DFT results

1. Ge2 Sn2 Y5 (space group Cmce): r2SCAN E_form -0.9 eV/atom
2. Ga4 Rh1 Ru3 (space group Pmmm): r2SCAN E_form -0.5 eV/atom
3. Cr1 Fe4 Li1 O8 (space group C2/m): r2SCAN+U E_form -1.9 eV/atom
4. B7 Rh1 Sc3 (space group Cmcm): r2SCAN E_form -0.8 eV/atom
5. I4 Na2 Rb1 Tl1 (space group P2/m): r2SCAN+rVV10 E_form -1.3 eV/atom
6. CsY(SeO3)2 (space group Pa-3): r2SCAN E_form -1.9 eV/atom
7. As2 O1 Sr4 (space group P2_1/m): r2SCAN+rVV10 E_form -1.8 eV/atom
8. C4H7CuNO5 (space group P2_1/c): r2SCAN+rVV10 E_form -0.7 eV/atom
9. Fe14 Mn1 Zn1 (space group Cmmm): r2SCAN E_form 0.0 eV/atom
10. Sr2AgAuP2 (space group P-6m2): r2SCAN E_form -1.0 eV/atom
11. Ca1 P1 Rb1 S4 (space group P2_1/m): r2SCAN+rVV10 E_form -1.3 eV/atom
12. Ga1 La1 Ni2 P1 (space group P4/nmm): r2SCAN E_form -0.9 eV/atom
13. Ca2 Ge3 La3 (space group P6_3/mcm): r2SCAN E_form -0.8 eV/atom
14. Cs2 Pa2 S5 (space group Cmce): r2SCAN+rVV10 E_form -1.9 eV/atom
15. O12 Rh1 Sc6 (space group R-3): r2SCAN E_form -3.1 eV/atom
16. Ag1 Mn1 Se4 Zn2 (space group I-42m): r2SCAN E_form -0.6 eV/atom